First-principles data

compound; space group; case; method; result
Li2SrTa2S7; I4/mmm, No. 139; at 4 gigapascals; PET-OMAD-S (machine-learned potential); volume 18.2 Å3/atom
TiSn3Se8; P-3m1; -1% uniaxial strain along [1-100]; PBE+D3(BJ); "length of lattice vector a 3.740 Å; c-axis length 23.96 Å; mass density 5.889 g/cm³; average nearest-neighbor distance 2.674 Å; minimum first-shell distance around Ti 2.594 Å; first-shell Ti bond distance (max.) 2.606 Å"